When zinc incorporated on the gallium sublattice in Bi₄GaIn₃ (space group P4̄3m, cubic) (1/4 substitution) is calculated with HSE06, the N(E) within ~0.4 eV of EF is 0.371 states/eV per atom. When nickel incorporated on the copper sublattice in Cu₂Ga₇Sr₃ (space group C2/m, monoclinic) (1/6 substitution) is calculated with r2SCAN, the N(E) within ~0.4 eV of EF is 0.383 states/eV per atom. When Sb substituting for Co in Co3N (space group P6322) (1 in 18) is calculated with optB88-vdW, the N(E) within ~0.4 eV of EF is 1.263 states/eV per atom, the near-EF spin polarization is -38.35 %, the M_tot per cell is 11.24 μB and the maximum local spin moment is 1.026 μB. When a neutral Te-on-Ti antisite in Ti3VTe8 (space group R-3m) (24-atom cell) is calculated with rVV10, the N(E) within ~0.4 eV of EF is 0.599 states/eV per atom, the near-EF spin polarization is 26.40 %, the M_tot per cell is 3.01 μB and the maximum local spin moment is 1.607 μB.